First-principles data

The reaction O-[C3H9Si]* + MoCp2H2 → O-MoH(C5H5)2* + [C3H9Si]H (MoCp2H2 = bis(cyclopentadienyl)dihydridomolybdenum) at a full inhibitor layer of (dimethylamino)trimethylsilane (bound by SiMe3(NMe2) + H* → SiC3H9* + C2H7N; 2.8 per nm²), less one molecule per cell, on amorphous SiO2 with 4.1 OH per nm² (1.45 nm² cell) was studied in rev-vdW-DF2//r2SCAN+rVV10 (remark: not checked against measurements; from a constrained structure, not a true saddle; one patch of a glass that a learned potential made; the slab has a lower form), where its transition-state level, with the zero of energy at the separated reactants equals 2.58 eV and its reaction barrier from the adsorbed state equals 3.25 eV.